Calculated properties

r2SCAN predicts that the complex formed by a Ti-for-In substitution and an In vacancy defect in bixbyite In2O3 in Ia-3 (remark: the host may rearrange around Ti_In–v_In(+1)) has a transition level (+/2-) above Ev of 0.97 eV. r2SCAN gives the (2 0 1) face of orthorhombic ordered Hf0.25Ti0.75N in Cmmm (HfTi3N4-terminated, with HfTi3N4 beneath) an electron work function of 2.51 eV. r2SCAN+rVV10 gives electron self-trapping in monoclinic ordered AgAlTe1.5Se0.5 in C2 (remark: no self-trapped carrier was found) a trapping energy of 0.00 eV. r2SCAN gives the (011) surface of ScZrCo2Al in Imm2 (ending in ScCo over Al) an electron work function of 3.34 eV.